NaBrO3 (P213): calculated and measured properties

Poisson's ratio. Measurements give 0.263 (cubic, single crystal, 300 K, Hill average of single-crystal constants, adiabatic, ultrasonic pulse) and 0.265 (cubic, single crystal, 298 K, Hill average of single-crystal constants, adiabatic, ultrasonic pulse). Calculations give 0.258 with r²SCAN, 0.242 with BEEF-vdW, 0.253 with PBE+D3, 0.244 with B3LYP, 0.253 with HSE06+D3, 0.263 with r2SCAN+D3, 0.266 with LDA, 0.247 with PBEsol, 0.243 with HSE06, 0.252 with vdW-DF3-opt2, 0.243 with PBE0, 0.242 with BLYP, 0.246 with PBE and 0.234 with AM05.

Transverse speed of sound. In the lab it is 2.235 km/s (cubic, single crystal, 298 K, Hill average of single-crystal constants, adiabatic, ultrasonic pulse). Calculations give 2.18 km/s with PBE, 2.32 km/s with vdW-DF-cx, 2.36 km/s with r²SCAN, 2.33 km/s with PBE+D3, 2.38 km/s with rev-vdW-DF2, 2.4 km/s with vdW-DF3-opt2, 2.3 km/s with PBEsol, 2.2 km/s with BEEF-vdW, 2.4 km/s with r2SCAN+D4, 2.41 km/s with vdW-DF2, 2.22 km/s with revTPSS, 2.5 km/s with LDA, 2.29 km/s with revPBE+D3 and 2.17 km/s with AM05.

C11. Experiment gives 54.5 GPa (cubic, single crystal, 298 K), 55.7 GPa (single crystal, 298 K, ultrasonic), 57.32 GPa (single crystal, 298 K) and 57.3 GPa (single crystal). Calculations give 68.6 GPa with r2SCAN+D3, 44.9 GPa with BEEF-vdW, 77.7 GPa with LDA, 64.7 GPa with optB88-vdW, 51.6 GPa with PBE0, 51.2 GPa with HSE06, 70.7 GPa with r2SCAN+rVV10, 66.5 GPa with rVV10, 55.9 GPa with PBEsol, 46 GPa with PBE, 62.2 GPa with optB86b-vdW, 55.7 GPa with revPBE+D3, 62.5 GPa with r²SCAN and 48.6 GPa with revTPSS.